Computed values

Task: estimate the DFT (LDA) result for tetragonal Ba2SrNSb (P4/mmm, tetragonal) (remark: without LO-TO splitting).
Answer: maximum zone-center phonon frequency (no LO-TO splitting) 160 cm^-1

Q: What does DFT (PBEsol) give for YPd2Ge2 (I4/mmm) (+1% uniaxial strain along [100], other dimensions held) (remark: without LO-TO splitting)?
A: The maximum zone-center phonon frequency (no LO-TO splitting) is 264 cm^-1.

Q: What does PET-MAD-S 1.6 (machine-learned potential) give for tetragonal Ta4Pd (I4/mmm, tetragonal) (remark: without LO-TO splitting)?
A: The maximum zone-center phonon frequency (no LO-TO splitting) is 172 cm^-1.

Task: estimate the rVV10 result for trigonal TiPt2Se6 (P-3m1, trigonal) (under 6 GPa) (remark: without LO-TO splitting).
Answer: maximum zone-center phonon frequency (no LO-TO splitting) 288 cm^-1